amorphous InGaZnO4 with 6.9 OH per nm², band of the bend of OH bonded to Ga (mixed with the rock of CH3 bonded to Si; one mode per cell) at the reacting site after the step O-H* + SiMe3(NMe2) → O-SiMe3* + HNMe2, 1.2 nm² cell by rev-vdW-DF2 (remark: such values missed their lab check in r2SCAN+rVV10; one small patch, and a learned potential made the glass; the product may have lower forms) => harmonic frequency ω 831 cm⁻¹
monoclinic Ga2O3, Be incorporated on the Ga sublattice complexed with Cl incorporated on the O sublattice (Be_Ga–Cl_O), charge +2, at a 4-fold site of Ga and a 3-fold site of O, C1 symmetry, local vibrational mode: the 2nd highest of 2 by HSE06 at r2SCAN's lattice (remark: its lab check passed, but had no case like this; the ground state's spin is unsure; may lie within the host's longitudinal optical band) => harmonic frequency ω 850 cm⁻¹
bare silicon (001) surface with a 2×1 reconstruction, band of the scissor of NH2 bonded to Ge (one mode per cell) at the reacting site after the step NH3(g) → NH2* + H* (at neighbouring atoms of two dimers in one row (bare Ge and bare Ge)), simulation cell of 2.4 nm² by r2SCAN+rVV10 (remark: the product may have lower forms) => harmonic frequency ω 1554 cm⁻¹, harmonic wavenumber ν̃ of the deuterated analogue (D instead of H) 1147 cm⁻¹
wurtzite GaN [P63mc], Al on Ga's site next to interstitial N, charge 0, C1 symmetry, local vibrational mode: the highest of 6, mainly a stretch of N-N by RPBE at r2SCAN's lattice => harmonic frequency ω 1207 cm⁻¹
α-cristobalite SiO2(101) with a single-silanol density of 4.9 nm⁻², band of the antisymmetric C-H stretch of CH3 bonded to O (2 modes per cell) at the reacting site after the step O-H* + SiMe3(OMe) → O-SiMe2(OMe)* + CH4, simulation cell of 1.6 nm² by rev-vdW-DF2 (remark: such values missed their lab check in r2SCAN+rVV10; the product may have lower forms) => intensity-weighted harmonic frequency ΣI_iω_i/ΣI_i 3009 cm⁻¹
4H-SiC, Be incorporated on the Si sublattice complexed with F in an interstitial position (Be_Si–F_i), 4H polytype, charge -1, C1 symmetry, local vibrational mode: the 4th highest of 5, mostly of atoms other than the defect's F and Be, in a phonon gap by r²SCAN (remark: its lab check passed, but had no case like this) => harmonic frequency ω 704 cm⁻¹, wavenumber ν̃ in the harmonic approximation (C-13 rather than C-12 at a site 1.84 Å away from the defect's Be) 693 cm⁻¹
Ir(111), with a quarter layer of O in fcc hollows (2×2), band of the antisymmetric deformation of CH3 bonded to Pt (6 modes per cell) at the reacting site after the step Pt(MeCp)Me3 → C9H15Pt* + H* (Pt(MeCp)Me3 dissociates at a C-H bond of the ring's methyl), simulation cell of 1.0 nm² by GGA-PBEsol (remark: such values missed their lab check in r2SCAN+rVV10; the product may have lower forms) => intensity-weighted harmonic frequency ΣI_iω_i/ΣI_i 1389 cm⁻¹
bare Mo(110), band of the antisymmetric C-H stretch of CH3 bonded to N (2 modes per cell) at the reacting site after the step SiMe3(NMe2) → SiMe3* + NMe2*, 1.1 nm² cell by GGA-PBEsol (remark: such values missed their lab check in r2SCAN+rVV10; the product may have lower forms) => intensity-weighted harmonic frequency ΣI_iω_i/ΣI_i 2942 cm⁻¹
diamond-cubic Ge [Fd-3m], C on Ge's site next to N on Ge's site, at the measured lattice, charge -3, C1 symmetry, local vibrational mode: the 2nd highest of 5, an asymmetric Ge-C-Ge stretch by r²SCAN => harmonic frequency ω 599 cm⁻¹, ω_harm (64-site cell, 1 k-point) 590 cm⁻¹, harmonic LVM frequency (defect nitrogen as ¹⁵N instead of ¹⁴N) 598 cm⁻¹, harmonic vibrational wavenumber after ¹²C → ¹³C isotopic substitution of the defect's C 579 cm⁻¹
bare (0001)-oriented Ru, band of the antisymmetric C-H stretch of CH3 bonded to Ru and Si (2 modes per cell) at the reacting site after the step SiHMe3 → SiMe3* + H*, simulation cell of 1.0 nm² by GGA-PBEsol (remark: such values missed their lab check in r2SCAN+rVV10; the product may have lower forms) => intensity-weighted harmonic frequency ΣI_iω_i/ΣI_i 3050 cm⁻¹
InP (indium phosphide), P-on-In antisite complexed with a P-on-In antisite (P_In–P_In), charge -2, C1 symmetry, local vibrational mode: the highest of 10 found about its light atoms, shared by the defect's P and P by RPBE at r2SCAN's lattice (remark: further local modes may be missing) => ω_harm (64-site cell, 1 k-point) 484 cm⁻¹
hydroxylated m-HfO2(-111) (2.3 terminal OH and 2.3 μ-OH per nm²), band of the symmetric Mo-O stretch of O bonded to Hf and Mo (one mode per cell) at the reacting site after the step O-H* + O-MoO2Cl* → (O)2MoO2* + HCl (earlier: MoO2Cl2 binds at O-H and loses Cl as HCl), simulation cell of 1.3 nm² by r2SCAN+rVV10 (remark: such values missed their lab check in r2SCAN+rVV10; other bonds also changed, which the equation doesn't show; the product may have lower forms) => harmonic frequency ω 838 cm⁻¹, harmonic wavenumber ν̃ of the deuterated analogue (D instead of H) 838 cm⁻¹
ZnO (zinc oxide), Ag incorporated on the Zn sublattice complexed with Si incorporated on the Zn sublattice (Ag_Zn–Si_Zn), charge +1, C1 symmetry, local vibrational mode: the 3rd highest of 5 by RPBE at r2SCAN's lattice (remark: its lab check passed, but had no case like this) => harmonic frequency ω 814 cm⁻¹
bare (111)-oriented Rh, band of the antisymmetric C-H stretch of CH3 bonded to C (mixed with the symmetric C-H stretch of CH2 bonded to C and Rh; the 2nd highest in wavenumber of 3 such; one mode per cell) at the reacting site after the step ZnEt2 → ZnEt* + Et*, simulation cell of 1.0 nm² by rev-vdW-DF2 (remark: such values missed their lab check in r2SCAN+rVV10; the product may have lower forms) => harmonic frequency ω 2922 cm⁻¹
alpha-quartz GeO2 [P3121], Al on Ge's site next to P on Ge's site, charge 0, C1 symmetry, local vibrational mode: the 6th highest of 12, in a phonon gap by r²SCAN (remark: its lab check passed, but had no case like this) => harmonic frequency ω 658 cm⁻¹
β-Si3N4(0001) with NH2 and NH coverages of 6.0 and 6.0 nm⁻², band of the C-O stretch of CO bonded to Ru (the lower in wavenumber of 2 such; one mode per cell) at the reacting site after the step Ru(dmbd)(CO)3 → Ru(dmbd)(CO)2* + CO (dmbd = 2,3-dimethylbutadiene), simulation cell of 1.5 nm² by rev-vdW-DF2 (remark: such values missed their lab check in r2SCAN+rVV10; the product may have lower forms) => harmonic frequency ω 1890 cm⁻¹